Relaxed structures from a DFT study of interstitial O near the interface of amorphous Al2O3 on monolayer MoS2

They can include metastable forms and reference structures, such as a clean host or a free molecule. Learned potentials proposed many of the starting structures, and made any amorphous part.

A periodic cell (Al60H8Mo16O95S32, charge -2), relaxed in r2SCAN+rVV10:
211
Lattice="12.6898 0 0 0 10.9897 0 0 0 19.6064" pbc="T T T"
S 4.38 1.093 1.498
S 7.555 1.113 1.502
S 10.733 1.096 1.514
S 12.315 3.833 1.455
S 2.813 3.857 1.483
S 5.979 3.851 1.474
S 9.154 3.873 1.514
S 1.234 6.636 1.45
S 4.381 6.624 1.463
S 7.579 6.601 1.508
S 10.696 6.62 1.485
S 9.156 9.335 1.526
S 2.791 9.357 1.51
S 5.967 9.355 1.498
S 1.211 1.062 1.563
S 12.286 9.316 1.567
Mo 12.326 5.708 2.928
Mo 1.224 2.945 3.036
Mo 4.394 2.938 3.037
Mo 2.8 5.703 3.018
Mo 5.941 5.684 3.023
Mo 2.812 0.183 3.082
Mo 5.967 0.194 3.061
Mo 9.136 0.204 3.062
Mo 12.294 0.178 3.097
Mo 10.742 2.941 3.053
Mo 7.554 2.953 3.054
Mo 9.179 5.717 3.104
Mo 1.22 8.416 3.069
Mo 4.382 8.434 3.053
Mo 7.545 8.441 3.052
Mo 10.697 8.368 3.129
S 1.201 1.126 4.614
S 4.391 1.12 4.619
S 7.551 1.126 4.617
S 10.717 1.123 4.63
S 2.805 3.878 4.574
S 5.963 3.867 4.597
S 9.157 3.851 4.624
S 12.329 3.919 4.551
S 1.171 6.578 4.588
S 4.368 6.599 4.599
S 7.499 6.588 4.578
S 2.8 9.331 4.629
S 5.964 9.349 4.618
S 9.111 9.375 4.616
S 12.315 9.322 4.652
S 10.554 6.679 4.894
O 9.658 7.102 6.132
H 1.756 10.877 6.597
H 8.648 1.684 6.902
H 7.935 7.382 6.903
H 2.995 2.452 7.317
O 11.215 3.678 7.296
O 2.035 2.774 7.39
O 2.045 0.093 7.496
O 9.138 1.746 7.73
O 10.358 9.324 7.718
O 12.104 0.817 7.836
O 4.52 2.223 7.825
O 11.582 6.717 7.793
O 8.049 7.352 7.867
Al 9.996 7.643 7.947
O 0.546 9.07 7.944
Al 10.901 2.159 7.993
O 6.463 4.747 8.026
O 3.696 4.968 8.099
O 0.946 5.486 8.12
Al 11.879 4.998 8.156
Al 1.076 1.494 8.27
Al 0.568 7.297 8.343
Al 11.786 10.038 8.265
Al 5.085 3.789 8.418
O 2.509 7.752 8.354
Al 2.075 4.219 8.45
Al 2.28 9.551 8.49
O 4.326 10.086 8.455
Al 6.854 6.288 8.628
O 5.335 7.309 8.631
Al 4.982 0.788 8.711
Al 3.714 6.582 8.793
O 6.647 1.27 9.156
O 0.315 2.928 9.264
Al 8.399 1.635 9.386
Al 5.274 8.901 9.386
O 2.086 1.264 9.726
O 10.483 2.123 9.755
O 9.893 7.282 9.753
O 11.412 4.888 9.879
O 2.521 3.953 10.141
O 0.045 7.469 10.066
O 11.831 10.128 10.069
O 9.11 0.199 10.155
O 5.102 3.607 10.226
O 7.345 6.357 10.33
O 6.622 9.544 10.259
O 1.947 9.823 10.281
O 4.646 0.747 10.517
O 3.479 6.348 10.563
Al 11.302 6.497 10.648
Al 1.491 2.659 10.656
O 7.828 2.763 10.654
Al 11.617 3.251 10.658
Al 10.858 0.456 10.779
Al 6.025 2.116 10.869
O 4.409 8.763 10.922
Al 0.347 9.012 10.94
Al 2.924 0.319 10.963
Al 3.833 4.654 11.145
Al 7.986 10.263 11.071
Al 8.747 7.274 11.192
O 12.276 1.378 11.399
Al 3.186 7.749 11.664
O 8.956 8.964 11.737
O 0.368 3.493 11.838
Al 6.639 5.803 11.822
Al 5.413 10.137 11.759
O 6.85 0.357 12.012
O 10.384 3.639 12.037
O 10.024 6.353 12.016
O 2.366 1.857 12.147
Al 8.65 3.314 12.077
O 1.535 8.13 12.193
O 5.117 5.171 12.344
O 12.349 5.9 12.284
O 11.829 8.645 12.373
O 3.701 10.556 12.449
O 10.333 0.003 12.504
O 5.659 2.471 12.639
O 7.506 4.496 12.699
O 2.681 4.579 12.668
O 7.57 6.985 12.738
Al 0.472 1.799 12.888
Al 10.757 5.098 13.049
Al 10.261 9.271 12.964
Al 0.796 4.653 13.118
O 8.598 2 13.22
Al 0.21 7.372 13.159
O 6.001 9.204 13.191
O 3.792 7.332 13.345
Al 6.871 1.437 13.631
Al 2.975 2.902 13.646
O 1.146 0.235 13.706
Al 10.092 1.231 13.717
Al 5.879 4.008 13.719
Al 2.891 0.025 13.879
Al 3.18 5.794 14.046
O 11.77 1.741 14.109
Al 7.926 5.928 14.104
O 1.251 3.054 14.156
O 1.343 6.081 14.18
Al 4.702 8.603 14.181
O 11.97 4.535 14.323
O 9.457 5.002 14.299
O 9.221 8.875 14.431
O 4.122 4.066 14.529
O 3.477 1.48 14.685
O 11.85 7.346 14.706
O 6.717 0.104 14.81
O 6.664 2.804 14.839
O 6.369 5.45 14.811
Al 7.285 9.333 14.761
O 3.468 9.716 14.95
O 11.477 9.979 15.004
Al 0.059 0.152 15.088
O 9.531 0.638 15.227
Al 12.379 3.018 15.405
O 5.819 8.434 15.511
Al 12.534 5.833 15.686
O 8.283 6.765 15.716
O 3.437 6.069 15.835
Al 9.956 7.294 15.773
Al 9.708 4.527 16.031
Al 12.322 8.592 16.029
Al 9.819 9.998 16.032
O 0.989 9.788 16.085
O 10.594 3 16.25
O 0.322 1.474 16.262
Al 4.184 4.525 16.306
Al 3.848 1.616 16.437
O 10.807 5.838 16.43
O 8.027 9.814 16.432
O 0.465 4.306 16.494
Al 2.682 9.726 16.532
Al 6.804 2.946 16.603
Al 6.897 5.705 16.592
Al 6.847 0.212 16.651
Al 9.627 1.584 16.703
O 0.743 7.194 16.653
O 8.131 4.32 16.77
O 10.662 8.531 16.788
O 5.51 1.512 16.884
O 3.128 3.188 16.86
O 5.698 4.288 17.058
Al 2.421 6.816 17.134
O 2.776 0.394 17.248
O 7.933 1.633 17.158
Al 5.367 8.269 17.204
O 3.435 8.33 17.331
O 10.319 0.18 17.503
Al 1.742 4.005 17.647
Al 1.116 0.977 17.737
O 6.132 6.845 17.676
O 5.717 9.988 17.685
H 11.134 0.027 18.028
O 2.443 5.463 18.195
H 5.275 10.404 18.435
O 0.077 10.842 18.5
O 1.221 2.568 18.586
H 0.692 2.701 19.392
H 0.141 10.4 19.354

A periodic cell (Al60H8Mo16O95S32, charge -2), relaxed in r2SCAN+rVV10:
211
Lattice="12.6898 0 0 0 10.9897 0 0 0 19.6064" pbc="T T T"
S 9.944 7.152 1.308
S 3.6 1.66 1.489
S 6.767 1.653 1.458
S 9.945 1.672 1.474
S 2.007 4.409 1.506
S 5.175 4.403 1.47
S 8.351 4.416 1.457
S 11.541 4.416 1.464
S 0.432 7.166 1.454
S 3.61 7.16 1.466
S 6.773 7.158 1.466
S 2.025 9.905 1.503
S 5.195 9.903 1.475
S 8.371 9.899 1.471
S 11.481 9.902 1.506
S 0.402 1.675 1.566
Mo 5.195 0.745 3.035
Mo 8.357 0.773 3.025
Mo 3.6 3.494 3.045
Mo 6.749 3.476 3.022
Mo 9.944 3.511 3.015
Mo 2.033 6.247 3.03
Mo 5.173 6.226 3.03
Mo 8.443 6.291 2.991
Mo 11.461 6.292 2.985
Mo 9.928 8.862 3.021
Mo 0.407 8.983 3.026
Mo 3.616 8.977 3.037
Mo 6.784 8.989 3.024
Mo 2.019 0.752 3.056
Mo 11.506 0.77 3.063
Mo 0.437 3.514 3.074
S 0.421 1.669 4.627
S 3.613 1.657 4.596
S 6.775 1.661 4.598
S 9.922 1.696 4.588
S 2.024 4.434 4.61
S 5.192 4.404 4.591
S 8.349 4.43 4.561
S 11.514 4.465 4.562
S 6.791 7.145 4.574
S 9.94 7.125 4.569
S 0.416 7.154 4.579
S 3.61 7.155 4.601
S 2 9.879 4.565
S 5.206 9.898 4.592
S 8.371 9.905 4.585
S 11.503 9.888 4.592
O 9.86 6.991 6.08
H 1.997 10.645 6.58
H 8.112 7.191 6.928
H 9.003 1.821 6.998
H 3.195 2.31 7.302
O 11.424 3.504 7.339
O 2.233 2.618 7.381
O 2.275 10.902 7.475
O 10.528 9.182 7.725
O 9.42 1.638 7.847
O 4.715 2.03 7.821
O 11.738 6.592 7.781
O 12.337 0.64 7.868
O 8.275 7.108 7.88
O 0.747 8.908 7.92
Al 10.176 7.518 8.002
Al 11.203 2.012 8.127
O 6.634 4.55 8.053
O 3.849 4.771 8.147
Al 12.046 4.885 8.123
O 1.114 5.332 8.113
Al 1.327 1.302 8.249
Al 0.764 7.144 8.336
Al 11.982 9.866 8.261
Al 5.245 3.598 8.431
O 2.705 7.576 8.359
Al 2.203 4.025 8.508
Al 2.495 9.379 8.493
O 4.531 9.891 8.469
O 5.537 7.116 8.642
Al 5.162 0.602 8.716
Al 7.045 6.083 8.656
Al 3.902 6.396 8.806
O 6.832 1.072 9.157
O 0.53 2.766 9.255
Al 8.552 1.422 9.403
Al 5.496 8.714 9.395
O 2.35 1.085 9.696
O 10.088 7.161 9.794
O 10.847 1.937 9.899
O 11.602 4.8 9.859
O 0.261 7.313 10.063
O 12.023 9.91 10.056
O 9.357 0.054 10.179
O 5.27 3.394 10.236
O 2.661 3.744 10.194
O 7.56 6.175 10.349
O 6.859 9.355 10.258
O 2.165 9.645 10.281
O 4.864 0.547 10.532
O 3.672 6.157 10.575
Al 1.642 2.386 10.682
O 8.03 2.58 10.655
Al 11.819 3.24 10.665
Al 11.51 6.393 10.679
Al 11.191 0.298 10.816
Al 6.214 1.925 10.884
O 4.644 8.565 10.932
Al 0.573 8.854 10.946
Al 3.137 0.134 10.976
Al 4.009 4.451 11.148
Al 8.222 10.098 11.07
Al 8.944 7.12 11.236
O 0.098 0.974 11.412
Al 3.409 7.564 11.674
Al 6.845 5.618 11.837
O 9.17 8.811 11.777
Al 5.639 9.948 11.767
O 0.522 3.262 11.863
O 7.073 0.177 12.014
O 10.585 3.521 12.031
Al 8.863 3.131 12.076
O 10.249 6.222 12.053
O 2.616 1.667 12.17
O 1.76 7.952 12.199
O 5.324 4.972 12.338
O 12.574 5.711 12.283
O 12.052 8.448 12.37
O 3.925 10.353 12.453
O 10.617 10.831 12.514
O 5.885 2.283 12.655
O 7.727 4.316 12.707
O 2.888 4.385 12.68
O 7.777 6.806 12.753
Al 0.748 1.558 12.934
Al 10.503 9.104 12.978
Al 1.014 4.446 13.123
Al 10.977 4.949 13.074
O 8.84 1.815 13.221
Al 0.446 7.182 13.164
O 6.231 9.024 13.203
O 4.023 7.143 13.348
Al 7.105 1.25 13.64
Al 10.332 1.049 13.736
Al 3.218 2.714 13.654
Al 6.103 3.821 13.73
O 1.421 0.037 13.791
Al 3.16 10.826 13.902
Al 3.407 5.603 14.044
O 12.01 1.557 14.108
Al 8.149 5.748 14.117
O 1.489 2.859 14.168
O 1.568 5.887 14.181
Al 4.942 8.402 14.193
O 12.197 4.348 14.332
O 9.682 4.827 14.315
O 9.463 8.694 14.445
O 4.353 3.889 14.532
O 3.753 1.297 14.686
O 12.088 7.153 14.713
O 6.903 2.619 14.846
O 6.596 5.266 14.819
Al 7.527 9.15 14.774
O 6.967 10.909 14.824
O 3.711 9.514 14.964
O 11.725 9.778 15.009
Al 0.304 10.936 15.132
O 9.78 0.448 15.243
Al 12.614 2.828 15.411
O 6.063 8.251 15.522
Al 0.085 5.639 15.694
O 8.51 6.585 15.728
O 3.681 5.9 15.823
Al 10.186 7.105 15.789
Al 9.944 4.339 16.043
Al 12.562 8.389 16.045
Al 10.065 9.806 16.045
O 1.217 9.596 16.151
O 0.546 1.289 16.276
O 10.83 2.813 16.253
Al 4.416 4.354 16.317
Al 4.11 1.436 16.438
O 11.043 5.65 16.439
O 8.276 9.627 16.446
O 0.705 4.112 16.508
Al 2.928 9.534 16.544
Al 7.045 2.754 16.613
Al 7.128 5.511 16.602
Al 7.096 0.02 16.673
Al 9.876 1.394 16.721
O 0.986 6.995 16.659
O 3.372 3.001 16.844
O 8.366 4.133 16.777
O 10.903 8.339 16.801
O 5.766 1.321 16.898
O 5.933 4.095 17.06
Al 2.672 6.632 17.13
O 3.037 0.206 17.229
O 8.184 1.445 17.172
Al 5.611 8.08 17.217
O 3.68 8.144 17.344
O 10.585 10.981 17.509
Al 1.39 0.794 17.718
Al 1.993 3.813 17.656
O 6.356 6.644 17.68
O 5.975 9.788 17.714
H 11.368 10.827 18.077
O 2.727 5.268 18.172
H 5.583 10.163 18.514
O 1.543 2.36 18.587
O 0.349 10.724 18.566
H 1.047 2.35 19.438
H 0.541 10.24 19.372

A periodic cell (Al60H8Mo16O95S32), relaxed in r2SCAN+rVV10:
211
Lattice="12.6898 0 0 0 10.9897 0 0 0 19.6064" pbc="T T T"
S 3.492 1.577 1.446
S 6.645 1.571 1.413
S 9.838 1.564 1.414
S 5.059 4.319 1.42
S 8.235 4.284 1.363
S 11.446 4.282 1.378
S 0.365 7.088 1.371
S 3.495 7.074 1.425
S 6.62 7.083 1.38
S 9.832 7.08 1.362
S 5.064 9.821 1.433
S 8.22 9.838 1.378
S 11.43 9.842 1.402
S 0.308 1.587 1.512
S 1.9 4.321 1.467
S 1.939 9.819 1.456
Mo 9.836 3.416 2.946
Mo 8.209 6.129 2.89
Mo 11.462 6.137 2.888
Mo 9.829 8.947 2.919
Mo 1.914 0.664 3.011
Mo 5.078 0.661 2.994
Mo 8.237 0.658 2.963
Mo 11.414 0.651 2.997
Mo 0.309 3.423 3.024
Mo 3.492 3.407 3.005
Mo 6.662 3.403 2.964
Mo 1.911 6.168 2.98
Mo 5.076 6.153 2.975
Mo 0.308 8.9 2.961
Mo 3.506 8.888 3.003
Mo 6.668 8.901 2.963
S 9.836 7.057 4.303
S 6.671 1.582 4.538
S 9.819 1.594 4.522
S 5.091 4.323 4.544
S 8.252 4.339 4.499
S 11.394 4.371 4.509
S 0.295 7.067 4.509
S 6.687 7.059 4.508
S 1.889 9.792 4.525
S 5.098 9.811 4.548
S 8.257 9.814 4.518
S 11.404 9.798 4.53
S 0.308 1.578 4.574
S 3.504 1.574 4.561
S 1.907 4.347 4.565
S 3.499 7.057 4.554
O 9.821 7.005 5.779
H 1.944 10.611 6.588
H 8.435 6.921 6.887
H 9.153 2.174 7.143
H 3.264 2.359 7.301
O 2.291 2.658 7.343
O 11.427 3.574 7.336
O 2.329 10.911 7.424
O 10.571 9.212 7.708
O 12.4 0.674 7.846
O 4.759 2.062 7.789
O 11.71 6.649 7.77
O 9.532 1.732 7.909
O 8.489 6.962 7.857
O 0.789 8.938 7.889
O 6.67 4.584 8.053
O 3.876 4.806 8.136
Al 12.041 4.951 8.139
O 1.114 5.378 8.083
Al 1.403 1.325 8.209
Al 11.357 2.103 8.225
Al 10.242 7.602 8.198
Al 0.803 7.185 8.337
O 2.76 7.605 8.335
Al 12.03 9.912 8.252
Al 5.274 3.63 8.43
Al 2.213 4.066 8.49
Al 2.562 9.406 8.486
O 4.582 9.92 8.461
O 5.624 7.153 8.631
Al 5.203 0.639 8.713
Al 7.13 6.101 8.676
Al 3.97 6.433 8.798
O 6.872 1.112 9.145
O 0.538 2.787 9.179
Al 8.588 1.457 9.412
Al 5.559 8.751 9.402
O 2.405 1.125 9.662
O 11.607 4.885 9.879
O 10.146 7.284 9.929
O 10.944 1.981 9.988
O 12.064 9.941 10.038
O 0.302 7.354 10.052
O 9.409 0.098 10.188
O 5.276 3.411 10.226
O 2.641 3.774 10.182
O 6.924 9.386 10.266
O 2.214 9.68 10.26
O 7.62 6.231 10.375
O 4.902 0.577 10.525
O 3.714 6.186 10.558
Al 1.62 2.387 10.654
O 8.056 2.619 10.663
Al 11.786 3.358 10.734
Al 11.272 0.331 10.838
Al 11.566 6.471 10.773
Al 6.24 1.956 10.888
O 4.697 8.59 10.931
Al 0.627 8.899 10.939
Al 3.17 0.178 10.97
Al 4.013 4.472 11.133
Al 8.273 10.151 11.096
Al 8.966 7.193 11.341
O 0.235 0.938 11.404
Al 3.458 7.587 11.669
Al 6.861 5.666 11.846
Al 5.675 9.982 11.774
O 0.516 3.276 11.854
O 9.194 8.885 11.874
O 7.098 0.22 12.019
Al 8.864 3.173 12.097
O 10.576 3.601 12.072
O 10.277 6.293 12.137
O 2.65 1.701 12.16
O 1.807 7.987 12.187
O 5.343 4.997 12.323
O 12.606 5.744 12.28
O 12.093 8.464 12.348
O 3.956 10.386 12.448
O 10.691 10.876 12.525
O 5.91 2.318 12.658
O 2.904 4.415 12.668
O 7.739 4.364 12.73
O 7.777 6.849 12.794
Al 0.803 1.572 12.936
Al 10.583 9.153 13.04
Al 1.038 4.469 13.113
Al 10.982 5.006 13.131
O 8.861 1.849 13.232
Al 0.502 7.214 13.161
O 6.252 9.064 13.219
O 4.055 7.161 13.351
Al 7.124 1.284 13.648
Al 3.248 2.741 13.636
Al 10.359 1.094 13.734
Al 6.124 3.853 13.723
O 1.459 0.064 13.822
Al 3.196 10.856 13.9
Al 3.426 5.627 14.046
O 12.044 1.589 14.103
O 1.516 2.892 14.157
Al 8.147 5.778 14.152
O 1.596 5.915 14.176
Al 4.96 8.425 14.196
O 12.22 4.389 14.334
O 9.683 4.864 14.355
O 4.375 3.918 14.516
O 9.514 8.69 14.496
O 3.785 1.33 14.686
O 12.135 7.19 14.698
Al 7.538 9.176 14.78
O 6.998 10.942 14.833
O 6.918 2.655 14.857
O 6.593 5.293 14.851
O 3.706 9.525 14.962
O 11.759 9.793 14.954
Al 0.3 0.005 15.124
O 9.823 0.474 15.244
Al 12.638 2.875 15.404
O 6.078 8.272 15.53
Al 0.109 5.685 15.69
O 3.689 5.904 15.847
O 8.508 6.618 15.768
Al 10.177 7.168 15.796
Al 12.586 8.42 16.018
Al 9.963 4.391 16.074
Al 10.083 9.839 16.052
O 0.552 1.338 16.275
O 10.853 2.86 16.256
Al 4.477 4.371 16.28
O 1.193 9.678 16.257
Al 4.137 1.475 16.435
O 11.064 5.714 16.441
O 0.728 4.156 16.502
Al 2.934 9.561 16.541
O 8.298 9.66 16.46
Al 7.074 2.792 16.623
Al 7.145 5.551 16.635
O 1.018 7.049 16.649
Al 7.122 0.057 16.674
Al 9.9 1.439 16.71
O 8.39 4.172 16.819
O 10.946 8.39 16.809
O 5.789 1.353 16.917
O 3.41 3.049 16.852
O 5.96 4.126 17.094
Al 2.689 6.654 17.145
O 3.071 0.235 17.231
O 8.213 1.479 17.178
Al 5.625 8.116 17.221
O 3.692 8.178 17.359
O 10.619 0.043 17.515
Al 2.018 3.854 17.641
Al 1.412 0.805 17.688
O 6.372 6.689 17.721
O 6.001 9.828 17.718
H 11.4 10.917 18.087
O 2.668 5.323 18.239
H 5.465 10.275 18.383
O 1.559 2.383 18.566
O 0.402 10.848 18.721
H 0.527 9.905 18.837
H 0.992 2.398 19.358

A periodic cell (Al60H8Mo16O95S32, charge +2), relaxed in r2SCAN+rVV10:
211
Lattice="12.6898 0 0 0 10.9897 0 0 0 19.6064" pbc="T T T"
S 6.646 1.517 1.416
S 9.842 1.51 1.421
S 8.236 4.229 1.368
S 11.448 4.226 1.383
S 5.06 4.264 1.424
S 0.367 7.031 1.377
S 3.495 7.018 1.427
S 6.622 7.026 1.378
S 9.836 7.025 1.371
S 5.063 9.766 1.437
S 8.221 9.788 1.377
S 11.436 9.792 1.405
S 0.311 1.527 1.519
S 3.489 1.521 1.452
S 1.904 4.269 1.476
S 1.934 9.766 1.463
Mo 9.834 3.361 2.949
Mo 8.207 6.075 2.888
Mo 11.465 6.08 2.889
Mo 9.829 8.898 2.913
Mo 1.913 0.607 3.017
Mo 5.077 0.607 2.995
Mo 8.237 0.605 2.964
Mo 11.416 0.596 3.005
Mo 0.312 3.369 3.028
Mo 3.496 3.353 3.008
Mo 6.662 3.35 2.964
Mo 1.912 6.112 2.982
Mo 5.077 6.099 2.973
Mo 0.307 8.842 2.963
Mo 3.505 8.831 3.002
Mo 6.67 8.842 2.956
S 9.836 7.006 4.301
S 6.671 1.528 4.534
S 9.818 1.54 4.519
S 5.095 4.272 4.54
S 8.25 4.289 4.496
S 11.394 4.312 4.503
S 0.296 7.009 4.508
S 6.689 7.005 4.505
S 1.891 9.73 4.522
S 11.4 9.736 4.526
S 5.102 9.752 4.54
S 8.258 9.757 4.509
S 0.311 1.525 4.574
S 3.509 1.52 4.556
S 1.912 4.293 4.561
S 3.504 7.001 4.552
O 9.831 6.979 5.775
H 1.938 10.591 6.584
H 8.443 6.926 6.899
H 9.217 2.338 7.215
H 3.311 2.376 7.274
O 2.333 2.67 7.297
O 11.433 3.614 7.317
O 2.357 10.918 7.393
O 10.59 9.242 7.743
O 12.424 0.697 7.821
O 4.781 2.074 7.771
O 11.718 6.684 7.764
O 9.569 1.792 7.925
O 8.504 6.981 7.866
O 0.812 8.962 7.873
O 6.688 4.601 8.061
O 3.885 4.817 8.123
Al 12.051 4.986 8.135
O 1.125 5.402 8.069
Al 1.438 1.343 8.161
Al 11.42 2.153 8.244
Al 10.25 7.61 8.218
Al 12.077 9.951 8.244
Al 0.827 7.21 8.334
O 2.774 7.623 8.334
Al 5.285 3.647 8.421
Al 2.216 4.072 8.46
Al 2.601 9.427 8.484
O 4.591 9.931 8.464
O 5.635 7.165 8.637
Al 5.222 0.652 8.707
Al 7.143 6.119 8.694
Al 3.98 6.443 8.795
O 6.886 1.124 9.137
O 0.565 2.8 9.097
Al 8.593 1.49 9.405
Al 5.57 8.761 9.412
O 2.401 1.131 9.642
O 11.602 4.921 9.873
O 10.15 7.325 9.944
O 10.98 2.021 10.005
O 0.302 7.386 10.041
O 12.093 9.988 10.037
O 9.419 0.129 10.185
O 5.267 3.417 10.216
O 2.64 3.771 10.161
O 6.932 9.401 10.282
O 2.22 9.711 10.256
O 7.631 6.256 10.392
O 4.906 0.606 10.511
Al 1.592 2.396 10.622
O 3.712 6.189 10.551
O 8.054 2.638 10.67
Al 11.244 0.36 10.836
Al 11.725 3.426 10.778
Al 11.57 6.508 10.788
Al 6.243 1.963 10.893
O 4.699 8.599 10.938
Al 3.186 0.212 10.972
Al 0.651 8.908 10.951
Al 4.007 4.48 11.13
Al 8.284 10.178 11.106
O 0.241 0.961 11.378
Al 8.966 7.231 11.365
Al 3.473 7.579 11.676
O 0.495 3.282 11.823
Al 5.681 9.99 11.784
Al 6.859 5.693 11.858
O 9.209 8.92 11.896
O 7.095 0.235 12.025
O 2.636 1.713 12.139
Al 8.838 3.195 12.116
O 10.543 3.645 12.1
O 10.28 6.33 12.148
O 1.821 7.994 12.178
O 5.343 5.005 12.311
O 12.605 5.753 12.269
O 12.105 8.476 12.337
O 3.97 10.416 12.445
O 10.7 10.903 12.521
O 5.908 2.334 12.659
O 2.898 4.418 12.655
O 7.729 4.392 12.753
O 7.769 6.878 12.814
Al 0.818 1.572 12.935
Al 1.03 4.473 13.107
Al 10.614 9.182 13.079
O 8.852 1.865 13.243
Al 10.967 5.05 13.157
Al 0.514 7.218 13.159
O 6.247 9.071 13.235
O 4.06 7.157 13.358
Al 3.247 2.748 13.624
Al 10.353 1.113 13.737
Al 7.116 1.295 13.656
Al 6.115 3.869 13.726
O 1.456 0.063 13.808
Al 3.196 10.857 13.9
O 12.045 1.597 14.087
O 1.509 2.899 14.137
Al 3.416 5.629 14.054
Al 8.126 5.806 14.178
O 1.594 5.92 14.166
Al 4.954 8.421 14.213
O 12.212 4.4 14.33
O 9.672 4.914 14.378
O 4.365 3.93 14.51
O 9.499 8.698 14.514
O 3.776 1.339 14.68
O 12.133 7.19 14.684
Al 7.541 9.173 14.796
O 7 10.941 14.838
O 6.904 2.666 14.866
O 6.571 5.308 14.87
O 11.749 9.787 14.9
O 3.69 9.521 14.961
Al 0.284 0.01 15.105
O 9.824 0.479 15.245
Al 12.627 2.882 15.398
O 6.073 8.277 15.546
Al 0.099 5.692 15.692
O 8.478 6.646 15.799
Al 10.154 7.177 15.819
O 3.672 5.901 15.863
Al 12.579 8.419 15.998
Al 9.956 4.405 16.088
Al 10.074 9.849 16.056
O 10.843 2.871 16.246
O 0.535 1.339 16.265
Al 4.48 4.374 16.274
O 1.166 9.693 16.258
Al 4.125 1.484 16.43
O 0.72 4.161 16.494
O 11.056 5.731 16.455
Al 2.912 9.563 16.537
O 8.291 9.678 16.478
Al 7.068 2.807 16.633
O 1.011 7.059 16.642
Al 7.108 0.071 16.686
Al 9.891 1.452 16.708
Al 7.132 5.566 16.66
O 8.382 4.188 16.832
O 10.949 8.41 16.803
O 5.777 1.363 16.92
O 3.405 3.06 16.855
O 5.952 4.139 17.113
O 3.06 0.24 17.223
O 8.205 1.49 17.183
Al 2.674 6.657 17.157
Al 5.606 8.133 17.236
O 3.675 8.188 17.368
O 10.619 0.057 17.514
Al 2.01 3.862 17.634
Al 1.398 0.805 17.675
O 5.991 9.845 17.733
O 6.36 6.71 17.752
H 11.39 10.94 18.098
O 2.626 5.335 18.267
H 5.402 10.321 18.329
O 1.544 2.386 18.564
H 0.477 9.884 18.706
O 0.43 10.841 18.752
H 0.926 2.423 19.311
